Relaxed structures from a DFT study of S on C's site next to interstitial C in C (Fd-3m)

They can include metastable forms and reference structures, such as a clean host or a free molecule. Learned potentials proposed many of the starting structures, and made any amorphous part.

A periodic cell (C256S, charge +2), relaxed in r2SCAN:
257
Lattice="-7.1201 7.1201 7.1201 7.1201 -7.1201 7.1201 7.1201 7.1201 -7.1201" pbc="T T T"
C 7.117 5.335 -5.334
C 5.339 7.1 -5.326
C 9.755 4.483 -4.453
C 7.996 6.241 -4.45
C 6.224 8.01 -4.451
C 6.228 4.448 -4.444
C 4.451 6.221 -4.44
C 3.567 3.56 -3.555
C 7.116 3.561 -3.556
C 5.34 5.337 -3.554
C 3.565 7.123 -3.558
C 2.685 2.667 -2.666
C 6.228 2.669 -2.667
C 9.772 2.665 -2.657
C 4.453 4.45 -2.666
C 8.001 4.457 -2.67
C 2.681 6.242 -2.667
C 6.226 6.234 -2.669
C 4.451 8.014 -2.671
C 2.675 9.792 -2.674
C 7.116 1.777 -1.778
C 1.804 3.564 -1.769
C 5.341 3.559 -1.78
C 8.89 3.564 -1.778
C 3.565 5.345 -1.778
C 7.115 5.344 -1.78
C 1.793 7.141 -1.782
C 5.338 7.123 -1.78
C 3.564 8.905 -1.782
C 1.785 10.678 -1.782
C 6.228 0.888 -0.889
C 11.534 2.47 -0.864
C 0.937 2.657 -0.867
C 4.454 2.67 -0.891
C 8.003 2.667 -0.887
C 6.229 4.448 -0.894
C 2.681 4.455 -0.886
C 4.452 6.232 -0.891
C 0.909 6.265 -0.888
C 2.675 8.021 -0.891
C 0.891 9.795 -0.892
C 0.906 13.327 -0.888
C 3.567 0.001 0
C 7.114 -0.004 0.004
C 12.47 1.708 0.032
C 1.805 1.776 0.02
C 5.341 1.784 -0.003
C 8.881 1.768 0.008
C 3.565 3.56 0.001
C 7.118 3.56 -0.002
C 1.781 5.346 -0.005
C 5.34 5.332 -0.009
C 0.003 7.142 0.003
C 3.557 7.122 -0.003
C 7.116 7.119 -0.003
C 1.776 8.906 -0.004
C 0 10.679 0.001
C 1.786 12.451 0.002
C 0.016 14.206 0.014
C 2.667 -0.883 0.887
C 6.226 -0.887 0.894
C 11.568 0.85 0.913
C 0.895 0.885 0.894
C 4.452 0.901 0.884
C 8 0.887 0.898
C 2.679 2.671 0.896
C 6.23 2.672 0.887
C 9.796 2.661 0.878
C 4.451 4.446 0.886
C 8.013 4.446 0.884
C 0.879 4.455 0.876
C 2.668 6.231 0.889
C 6.23 6.21 0.873
C -0.89 6.264 0.905
C 0.89 8.02 0.892
C 4.449 8.009 0.884
C -0.89 9.794 0.894
C 2.656 9.799 0.881
C 0.886 11.569 0.891
C -0.889 13.331 0.901
C 3.552 -1.76 1.775
C 7.122 -1.777 1.792
C 10.68 -1.788 1.789
C 1.777 0.005 1.782
C 5.34 0.024 1.769
C 8.898 -0.001 1.784
C -0.002 1.779 1.774
C 3.562 1.789 1.781
C 7.118 1.786 1.779
C 10.684 1.773 1.778
C 1.771 3.559 1.771
C 5.34 3.559 1.777
C 8.908 3.558 1.77
C -0.007 5.344 1.775
C 3.554 5.329 1.773
C 7.124 5.329 1.774
C -1.781 7.137 1.789
C 1.774 7.119 1.778
C 5.334 7.083 1.752
C -0.002 8.905 1.784
C 3.535 8.901 1.763
C -1.78 10.678 1.787
C 1.767 10.687 1.78
C 4.439 -0.843 2.646
C 6.267 7.922 2.599
C 6.222 -2.661 2.694
C 9.796 -2.671 2.677
C 8.013 -0.882 2.677
C 2.663 0.907 2.666
C 6.23 0.908 2.665
C 9.791 0.89 2.671
C 0.882 2.673 2.664
C 4.45 2.675 2.669
C 8.016 2.671 2.664
C -0.892 4.449 2.663
C 2.659 4.444 2.664
C 6.233 4.442 2.666
C -2.664 6.229 2.666
C 0.883 6.227 2.669
C 4.444 6.203 2.663
C 8.024 6.209 2.665
C -0.892 8.017 2.676
C 2.658 8.005 2.673
C -2.667 9.791 2.676
C 0.884 9.793 2.673
C 5.34 -1.686 3.528
C 3.515 -3.493 3.566
C 7.195 -3.548 3.585
C 1.754 -1.754 3.561
C 8.917 -1.765 3.565
C -0.01 0.009 3.56
C 3.545 0.034 3.555
C 7.128 0.031 3.553
C -1.782 1.782 3.557
C 1.77 1.791 3.557
C 5.339 1.793 3.558
C 8.906 1.787 3.557
C -3.555 3.558 3.554
C -0.008 3.558 3.555
C 3.553 3.559 3.557
C 7.125 3.558 3.556
C -1.779 5.337 3.555
C 1.762 5.323 3.557
C 5.339 5.322 3.557
C -3.549 7.111 3.559
C -0.006 7.118 3.559
C 3.523 7.061 3.552
C 7.145 7.081 3.564
C -1.779 8.902 3.564
C 1.77 8.897 3.563
C 4.341 -2.445 4.416
C 2.619 -0.826 4.447
C 6.241 -0.831 4.439
C 0.871 0.909 4.449
C 4.443 0.914 4.448
C 8.018 0.908 4.448
C -0.897 2.672 4.448
C 2.661 2.676 4.448
C 6.232 2.675 4.448
C -2.664 4.444 4.447
C 0.877 4.441 4.448
C 4.444 4.44 4.45
C 8.017 4.441 4.447
C -4.424 6.205 4.449
C -0.893 6.226 4.449
C -2.664 8.007 4.45
C 8.045 -2.64 4.466
C 2.638 6.193 4.453
C 6.234 6.2 4.45
C 4.332 7.857 4.537
C 0.879 8.001 4.454
C 5.266 -4.293 5.077
C 5.274 -3.006 5.292
C 3.481 -1.661 5.344
C 7.156 -1.703 5.326
C 1.75 0.036 5.339
C 5.336 0.038 5.341
C -0.011 1.789 5.339
C 3.553 1.794 5.34
C 7.123 1.792 5.338
C -1.782 3.558 5.338
C 1.77 3.558 5.341
C 5.339 3.558 5.34
C -3.546 5.328 5.337
C -0.012 5.33 5.34
C 3.549 5.319 5.345
C 7.128 5.323 5.343
C -5.295 7.075 5.341
C -1.779 7.118 5.339
C 1.745 7.086 5.346
C -3.55 8.896 5.342
C 5.343 7.056 5.371
C 3.462 8.795 5.385
C 2.665 -2.655 6.215
C 6.24 -2.529 6.237
C 0.883 -0.882 6.227
C 4.428 -0.828 6.241
C -0.893 0.893 6.229
C 2.658 0.911 6.231
C 6.232 0.911 6.232
C -2.67 2.672 6.229
C 0.882 2.674 6.232
C 4.448 2.675 6.231
C -4.445 4.446 6.228
C -0.897 4.448 6.23
C 2.661 4.44 6.236
C 6.23 4.441 6.233
C -2.666 6.231 6.227
C 0.87 6.211 6.235
C -4.433 8.001 6.233
C 4.442 6.192 6.254
C 2.607 7.953 6.258
C 6.264 7.955 6.253
C 3.578 -3.563 7.089
C 7.1 -3.563 7.089
C 1.777 -1.775 7.119
C 5.329 -1.705 7.147
C 3.549 0.033 7.129
C -1.783 1.781 7.119
C 1.776 1.789 7.12
C 5.339 1.791 7.123
C -3.56 3.563 7.117
C -0.005 3.562 7.122
C 3.558 3.557 7.124
C -1.781 5.348 7.116
C 1.771 5.33 7.127
C 5.339 5.319 7.134
C 3.545 7.088 7.138
C 6.22 -4.455 7.997
C 4.461 -2.666 7.995
C 2.671 -0.886 8.007
C 0.896 0.888 8.004
C 4.449 0.906 8.016
C -0.893 2.672 8.009
C 2.673 2.671 8.012
C 0.885 4.445 8.019
C 4.449 4.44 8.02
C -2.675 4.473 7.999
C 2.662 6.213 8.023
C 5.34 -3.561 8.889
C 3.562 -1.78 8.892
C 1.785 -0.003 8.9
C 0.01 1.778 8.891
C 3.565 1.785 8.904
C -1.782 3.595 8.881
C 1.79 3.558 8.901
C -2.756 2.779 9.715
C 4.45 -4.452 9.784
C 2.678 -2.677 9.782
C 2.685 0.883 9.788
C 0.921 2.664 9.79
C 1.794 -1.794 10.676
C 1.811 1.761 10.683
S -1.809 1.836 10.779
C 0.97 0.82 11.578
C -0.543 2.532 11.626
C 0.163 1.668 12.513

A periodic cell (C256S, charge +1, net moment 1 μB), relaxed in r2SCAN:
257
Lattice="-7.1201 7.1201 7.1201 7.1201 -7.1201 7.1201 7.1201 7.1201 -7.1201" pbc="T T T"
C 7.117 5.334 -5.332
C 5.338 7.092 -5.32
C 6.229 4.446 -4.442
C 4.45 6.216 -4.436
C 7.997 6.241 -4.45
C 6.224 8.008 -4.45
C 3.564 3.559 -3.553
C 7.119 3.561 -3.555
C 5.339 5.335 -3.551
C 3.564 7.121 -3.556
C 5.338 8.901 -3.563
C 2.681 2.667 -2.665
C 6.23 2.67 -2.667
C 9.782 2.663 -2.653
C 4.453 4.449 -2.664
C 8.005 4.456 -2.67
C 2.679 6.242 -2.666
C 6.228 6.232 -2.668
C 4.452 8.013 -2.67
C 2.676 9.793 -2.674
C 7.118 1.778 -1.778
C 1.799 3.564 -1.768
C 5.342 3.56 -1.78
C 8.898 3.562 -1.779
C 3.564 5.344 -1.777
C 7.118 5.343 -1.78
C 1.796 7.146 -1.779
C 5.339 7.123 -1.779
C 3.565 8.906 -1.781
C 1.786 10.679 -1.782
C 6.228 0.889 -0.89
C 11.541 2.432 -0.858
C 0.931 2.658 -0.865
C 4.454 2.673 -0.893
C 8.007 2.666 -0.888
C 6.231 4.448 -0.895
C 2.678 4.456 -0.885
C 4.452 6.232 -0.891
C 0.915 6.275 -0.89
C 2.678 8.024 -0.891
C 0.892 9.795 -0.891
C 0.906 13.325 -0.887
C 3.566 0.005 -0.003
C 7.113 -0.005 0.003
C 12.464 1.687 0.043
C 1.802 1.778 0.019
C 5.341 1.788 -0.007
C 8.882 1.764 0.009
C 3.564 3.561 0
C 7.122 3.56 -0.004
C 1.78 5.35 -0.005
C 5.341 5.332 -0.009
C 0.005 7.146 0.005
C 3.559 7.123 -0.002
C 7.118 7.118 -0.003
C 1.779 8.909 -0.002
C 0 10.679 0.002
C 1.786 12.451 0.001
C 0.016 14.202 0.016
C 2.667 -0.881 0.884
C 6.224 -0.883 0.892
C 11.57 0.838 0.922
C 0.894 0.885 0.895
C 4.452 0.908 0.877
C 8 0.887 0.899
C 2.678 2.673 0.895
C 6.232 2.674 0.885
C 9.8 2.658 0.875
C 4.451 4.446 0.885
C 8.018 4.446 0.881
C 0.877 4.455 0.875
C 2.669 6.231 0.89
C 6.23 6.21 0.873
C -0.891 6.269 0.908
C 0.891 8.023 0.894
C 4.45 8.009 0.886
C -0.89 9.794 0.895
C 2.658 9.799 0.883
C 0.887 11.569 0.891
C -0.888 13.327 0.904
C 3.553 -1.753 1.77
C 7.118 -1.777 1.793
C 10.678 -1.792 1.793
C 1.777 0.006 1.781
C 5.337 0.035 1.759
C 8.897 -0.003 1.786
C -0.004 1.778 1.773
C 3.562 1.792 1.778
C 7.119 1.787 1.778
C 10.684 1.768 1.78
C 1.77 3.561 1.77
C 5.341 3.56 1.776
C 8.911 3.556 1.768
C -0.007 5.347 1.775
C 3.554 5.329 1.773
C 7.126 5.329 1.773
C -1.778 7.139 1.79
C 1.776 7.12 1.779
C 5.335 7.084 1.754
C 0 8.906 1.786
C 3.54 8.904 1.767
C -1.78 10.676 1.789
C 1.77 10.689 1.781
C 4.443 -0.825 2.629
C 6.254 7.927 2.604
C 6.214 -2.653 2.693
C 9.792 -2.672 2.681
C 2.639 -2.633 2.666
C 8.01 -0.882 2.678
C 2.662 0.91 2.665
C 6.23 0.911 2.663
C 9.791 0.888 2.672
C 0.881 2.673 2.663
C 4.45 2.676 2.668
C 8.018 2.671 2.663
C 11.571 2.667 2.663
C -0.892 4.449 2.662
C 2.659 4.444 2.664
C 6.234 4.442 2.664
C -2.664 6.228 2.664
C 0.884 6.228 2.669
C 4.445 6.202 2.663
C 8.023 6.21 2.665
C -0.891 8.019 2.678
C 2.661 8.005 2.675
C -2.669 9.79 2.677
C 0.888 9.794 2.675
C 5.321 -1.669 3.507
C 3.545 0.04 3.55
C 3.524 -3.481 3.564
C 7.177 -3.545 3.599
C 1.756 -1.752 3.56
C 8.911 -1.767 3.569
C -0.009 0.009 3.56
C 7.126 0.032 3.554
C 1.768 1.792 3.556
C 5.339 1.795 3.557
C 8.906 1.787 3.557
C -3.554 3.557 3.553
C -0.009 3.558 3.555
C 3.553 3.559 3.556
C 7.126 3.558 3.555
C -1.779 5.337 3.554
C 1.762 5.323 3.558
C 5.34 5.322 3.557
C -3.55 7.111 3.557
C -0.005 7.119 3.56
C 3.525 7.059 3.554
C 7.139 7.084 3.563
C -1.778 8.903 3.565
C 1.776 8.899 3.566
C 4.364 -2.422 4.384
C 2.621 -0.823 4.446
C 6.239 -0.828 4.436
C 0.871 0.91 4.45
C 4.444 0.916 4.446
C 8.019 0.909 4.448
C -0.897 2.672 4.448
C 2.661 2.676 4.448
C 6.232 2.675 4.447
C -2.664 4.444 4.446
C 0.876 4.44 4.448
C 4.444 4.439 4.45
C 8.018 4.441 4.446
C -4.425 6.205 4.448
C -0.893 6.226 4.448
C -2.665 8.007 4.449
C 8.036 -2.638 4.473
C 2.638 6.191 4.454
C 6.233 6.199 4.451
C 4.332 7.849 4.543
C 0.881 8.001 4.455
C 5.244 -4.289 5.117
C 5.295 -2.975 5.27
C 3.493 -1.668 5.325
C 7.16 -1.698 5.342
C 1.752 0.036 5.337
C 5.337 0.039 5.339
C -0.012 1.789 5.339
C 3.552 1.794 5.34
C 7.124 1.793 5.339
C -1.782 3.558 5.338
C 1.769 3.558 5.341
C 5.339 3.557 5.34
C -3.546 5.329 5.336
C -0.013 5.329 5.341
C 3.549 5.317 5.347
C 7.128 5.322 5.342
C -5.297 7.075 5.34
C -1.779 7.119 5.337
C 1.743 7.081 5.349
C -3.552 8.897 5.341
C 5.342 7.051 5.374
C 3.461 8.776 5.397
C 2.681 -2.663 6.205
C 6.247 -2.51 6.236
C 0.888 -0.884 6.226
C 4.432 -0.831 6.236
C -0.892 0.892 6.23
C 2.658 0.91 6.231
C 6.232 0.912 6.232
C -2.669 2.673 6.229
C 0.881 2.673 6.233
C 4.447 2.674 6.232
C -4.444 4.447 6.228
C -0.898 4.447 6.23
C 2.66 4.438 6.237
C 6.23 4.439 6.234
C -2.666 6.232 6.225
C 0.867 6.208 6.235
C -4.435 8.003 6.231
C 4.442 6.187 6.257
C 2.602 7.944 6.26
C 6.263 7.946 6.26
C 3.595 -3.583 7.077
C 7.094 -3.556 7.087
C 1.787 -1.78 7.114
C 5.344 -1.706 7.146
C 3.552 0.029 7.125
C -1.782 1.781 7.12
C 1.775 1.788 7.122
C 5.34 1.791 7.124
C -3.559 3.564 7.117
C -0.006 3.562 7.124
C 3.556 3.556 7.126
C -1.781 5.35 7.115
C 1.769 5.327 7.129
C 5.339 5.316 7.136
C 3.543 7.081 7.143
C 6.217 -4.46 7.995
C 4.468 -2.671 7.986
C 2.674 -0.888 8.004
C 0.894 0.889 8.006
C 4.449 0.906 8.016
C -0.895 2.673 8.011
C 2.669 2.67 8.015
C 0.883 4.445 8.021
C 4.447 4.438 8.022
C -2.675 4.476 7.998
C 2.66 6.209 8.026
C 5.34 -3.563 8.887
C 3.566 -1.785 8.886
C 1.785 -0.004 8.899
C 0.003 1.777 8.896
C 3.563 1.784 8.905
C -1.783 3.598 8.882
C 1.784 3.557 8.906
C -2.753 2.784 9.718
C 2.68 -2.677 9.779
C 2.682 0.883 9.788
C 0.91 2.666 9.798
C 1.794 -1.794 10.674
C 1.805 1.762 10.685
S -1.819 1.851 10.81
C 0.964 0.822 11.581
C -0.566 2.524 11.636
C 0.155 1.669 12.517
